* zirconium boride (ZrB2) [P6/mmm, #191], Be-for-Zr substitution (Be_Zr): PBEsol on r2SCAN geometries (remark: not checked against measurements; may not be converged with the cell's size) solution energy (against bulk Be and bulk Zr) 4.60 eV
* the aqueous reaction H2O + Ga(OH)2(NHGaF2(H2O))(H2O) → Ga(OH)2(NH2)(H2O) + GaF2(OH)(H2O), undissociated molecules at 1 mol/L in pure water, no explicit solvent: DLPNO-CCSD(T)/CBS//B3LYP-D4 plus ωB97M-V/SMD solvation (remark: checked against only a few measurements) Gibbs energy of reaction at 25 °C -5.3 kJ/mol
* non-crystalline In-Ga oxide of metal composition In:Ga = 1:5, In atom (bonded to 5 O; 3.98 Å from the defect) at an O vacancy holding one H (charge +1; as H on metal; the missing O was bonded to 1 In and 2 Ga; nearest metals Ga at 1.7 Å, Ga at 1.8 Å, In at 2.6 Å, Ga at 3.3 Å and In at 3.7 Å): r2SCAN (remark: such values missed their lab check, which had only other elements; a learned potential made the glass) quadrupole coupling C_Q of ¹¹⁵In 191 MHz, field-gradient asymmetry η 0.52
* non-crystalline In-Zn oxide of metal composition In:Zn = 1:1, O atom (bonded to 2 In and 2 Zn; 2.58 Å from the defect) at an O vacancy (charge +2; the missing O was bonded to 3 In and 1 Zn; nearest metals In at 2.0 Å, Zn at 2.2 Å, In at 2.4 Å, In at 2.5 Å and In at 3.5 Å): r2SCAN (remark: such values missed their lab check; a learned potential made the glass) quadrupole coupling C_Q of ¹⁷O 2.65 MHz, field-gradient asymmetry η 0.44
* NbOI2-type TaOClBr monolayer with Cl-bridged metal dimers (Cl and Br alternating on the bridges), with no polar displacement, on the polar form's lattice: r2SCAN (remark: not checked against measurements; it has no polar well) energy relative to the polar form 0.0 meV per 8-atom cell
* titanium(III) nitride (TiN) [Fm-3m, #225], (243) facet, stepped N-terminated (111), no reconstruction, most stable PBEsol step termination at mid-range μ, minimum coordination 3 on N, ΔN_N = −1 per period vs. bulk and terraces: RPBE on rescaled PBEsol geometries (remark: not checked against measurements; a single point with large forces left, so relaxing it would change the energy) surface energy (chemical potentials midway between the pure elements' limits) 2.3 J/m2
* F-43m CdTe host with phosphorus incorporated at 3.12% of the tellurium lattice positions (4.5×10²⁰ cm⁻³), periodically repeated neutral impurity, at the pure host's r2SCAN+rVV10 lattice constants, SOC not included: LAK on r2SCAN geometries (remark: not checked against measurements) shift of the valence band edge on doping (aligned at the host's cores) 0.050 eV, spectral weight kept by the valence band edge 97 %, share of the valence band edge on P 3.9 %, shift of the conduction band edge on doping (aligned at the host's cores) 0.021 eV, spectral weight kept by the conduction band edge 100 %, share of the conduction band edge on P 1.5 %
* amorphous In-Ga-Zn oxide (In:Ga:Zn = 2:1:3), In atom (bonded to 5 O; 3.66 Å from the defect) at interstitial H (charge -1; as H on metal; nearest metals Zn at 1.6 Å, Zn at 1.7 Å, Ga at 2.5 Å, Zn at 2.5 Å and Ga at 3.0 Å): r2SCAN (remark: not checked against measurements; a learned potential made the glass; usually not the lowest form at this charge; without the cell's charged background, about 0.2 eV higher per unit of positive charge; with the core hole its sign may differ) initial-state In 1s binding-energy shift (relative to its element's mean in the defect-free film) 0.34 eV, initial-state In 1s binding-energy shift (relative to the same atom without the defect) 0.14 eV
* a regular Si atom (as a self-trapping site) near the interface of SiO2 on the polar faces of 4H-SiC, 5.3 Å into the amorphous SiO2 from interface 2, the C face, (000-1), of 4H-SiC against SiO2, at a site bonded to 4 O: HSE06 (remark: one site in one model; shallow levels aren't counted) stable charge across the gap of 4H-SiC 0.00 e
* amorphous InGaZnO_x (In/Ga/Zn molar ratio 3/1/1), O atom (bonded to 2 In and 2 Zn; 3.58 Å from the defect) at an O vacancy with one H 2.1 Å away (charge -1; as H on metal; the missing O was bonded to 1 In and 3 Zn; the metals nearest to the vacant site are Zn at 1.6 Å, Zn at 1.9 Å, In at 2.0 Å, Zn at 2.7 Å and Zn at 3.3 Å): r2SCAN (remark: such values missed their lab check; a learned potential made the glass; it may ionize in a larger cell; metals trap two of the electrons, and in HSE06 such forms are almost never as stable as charge +1; the sign means little, as η is near 1) quadrupole coupling C_Q of ¹⁷O -1.41 MHz, field-gradient asymmetry η 0.95
* O diffusing through the bulk of bcc Mo: PBEsol (remark: the same calculation in r2SCAN missed its lab check; the path in the bulk is nearly flat, and its top is unsure) activation energy including any defect formation 0.07 eV
* gaseous IMe, name: 1,3-dimethylimidazol-2-ylidene: binary-encounter-Bethe (BEB) theory on Hartree-Fock orbitals with an ωB97M-V threshold (remark: not checked against measurements) electron-impact ionization rate coefficient (Maxwellian electrons, kT = 2 eV) 7e-16 m³/s, electron-impact ionization rate coefficient (Maxwellian electrons, kT = 3 eV) 4.3e-15 m³/s
* a 5-atom Ni cluster on hydroxylated monoclinic HfO2(-111), with 2.3 terminal OH and 2.3 bridging OH per nm², lowest heaped or upright form: r2SCAN+rVV10 shortest Ni-Ni distance within the cluster 2.23 Å, shortest distance to a surface O atom 1.95 Å, net Bader charge on the cluster 0.30 e, net Hirshfeld spin moment on the cluster 4.0 μB, adhesion energy against the free cluster frozen in this shape (positive if bound) 5.00 eV
* bare a-Al2O3, surface Al atom (bonded to 4 O, and to P of the adsorbate; 1.2 Å below the adsorbate-free surface's top heavy atom) beside intact adsorbed PH3, areal coverage of 0.90 per square nanometer: r2SCAN ΔSCF on r2SCAN+rVV10 geometries (remark: its lab check passed, but had no case like this; one small patch, and a learned potential made the glass; its calibration, in a metal, may not carry over) core-level Al 2p3/2 binding energy (from the vacuum level of the adsorbate-free surface, calibrated to one measured line) 80.22 eV
* wurtzite GaN [P63mc], Ge on Ga's site next to a vacancy of Ga, net spin 1 μB at charge -1 and 0 μB at charge -2: DD-r2SCAN (remark: such values missed their lab check) relaxation energy (charge -1, from the geometry of charge -2) 0.61 eV, Huang Rhys factor (charge -1, from the geometry of charge -2) 14, effective phonon energy (charge -1, along the -1/-2 configuration coordinate) 39 meV, relaxation energy (charge -2, from the geometry of charge -1) 0.69 eV, Huang Rhys factor (charge -2, from the geometry of charge -1) 14, effective phonon energy (charge -2, along the -1/-2 configuration coordinate) 42 meV
* zinc-blende GaAs [F-43m], Si on As's site next to a vacancy of As, net spin 1 μB at charge +1 and 0 μB at charge 0: HISS (remark: one charge is never the lowest (negative U)) mass-weighted displacement ΔQ between the charge states (+1/0) 9.16 amu^½ Å, largest displacement of an atom between the charge states (+1/0) 0.82 Å
* zinc-blende carborundum, Ni-for-Si substitution (Ni_Si), defect charge -1, spin magnetic moment 3 μB: HSE06 (partly with r2SCAN force constants) + T-matrix (remark: not checked against measurements; the defect's scattering is probably a little low; a charged defect's resonance can depend on the cell's size; leaves out scattering by the defect's spin or reorientation; from a small supercell, whose images affect the defect strongly) lowest resonant phonon-scattering frequency (sharp or broad, from the scattering phase shifts) 6.3 THz
* the reaction Sc(MeCp)3(g) + SiH3N(CH3)2(g) → ScSi(s) + 3 cyclo[C(CH2)CHCHCHCH](g) + CH3NCH2(g) + 7/2 H2(g): r2SCAN+rVV10//rev-vdW-DF2 (remark: this method missed its lab check, putting depositions too far uphill) electronic reaction energy 7.75 eV, reaction free energy with each gas at 1 bar (200 °C) 3.44 eV, reaction free energy with each gas at 1 bar (300 °C) 2.69 eV, reaction free energy with each gas at 1 bar (400 °C) 1.95 eV
* bare gold (111) substrate, band of the rock of CH3 bonded to N (the 2nd highest in wavenumber of 4 such; one mode per cell) at the reacting site after the step SiMe3(NMe2) → SiMe3* + NMe2*, computational cell 1.2 nm² in area: PBEsol (remark: such values missed their lab check in r2SCAN+rVV10; the real surface's full reconstruction is left out; the product may have lower forms) harmonic wavenumber 1073 cm-1
* clean In0.5Ga0.5As(110) slab, O atom (bonded to H and O) of intact adsorbed H2O2, areal coverage of 0.69 per square nanometer: r2SCAN ΔSCF on r2SCAN+rVV10 geometries (remark: not checked against measurements; the alloy is an ordered stand-in; at best metastable, as a reacted form is lower) initial-state part of the O 1s shift (relative to O bonded to H and O in gaseous H2O2) 0.69 eV
* GaP [F-43m], In on Ga's site at the P core of the Lomer edge dislocation, Burgers vector 1/2⟨110⟩, line along ⟨110⟩, glide plane (001), core structure: 5/7 ring, one defect per 15.4 Å of line: r2SCAN (remark: this method missed its lab check in Si; the crystal between the cell's cores is strongly sheared) binding energy to the dislocation (positive if they attract, charge 0) 0.66 eV
* ligand dissociation Al(acac)(CH3)2* → Al(acac)(CH3)* + CH3* on the Ni(111) surface, acac: acetylacetonate: optB88-vdW//rev-vdW-DF2 (remark: this method puts whole depositions too far uphill; a pose with a barely broken bond is lower) reaction energy (each species adsorbed separately) -0.57 eV
* gaseous PdH(hfac), name: (hexafluoroacetylacetonato)hydridopalladium: binary-encounter-Bethe (BEB) theory on Hartree-Fock orbitals with an ωB97M-V threshold (remark: not checked against measurements) total electron-impact ionization cross section at 70 eV 18.6 Å², total electron-impact ionization cross section at 100 eV 19.8 Å², total electron-impact ionization cross section at 200 eV 18.0 Å², total electron-impact ionization cross section at 500 eV 11.8 Å², total electron-impact ionization cross section at 1000 eV 7.47 Å²
* wurtzite-phase ZnO(0001) film with top and bottom MoSi2(110) electrodes shorted together, film thickness 8 cation planes, MoSi2 (tetragonal) strained to the film lattice, sharp interfaces, monodomain: RPBE on r2SCAN+rVV10 geometries (remark: the same calculation in HSE06 missed its lab check; the electrode is strained by up to 5.6%; carriers spilled into the film in r2SCAN+rVV10, so barriers and fields reflect a pinned band edge, not the interface) electron barrier (interface that the polarization points away from) -0.75 eV, electron barrier (interface that the polarization points toward) 0.03 eV, hole barrier (interface that the polarization points away from) 1.66 eV, hole barrier (interface that the polarization points toward) 0.88 eV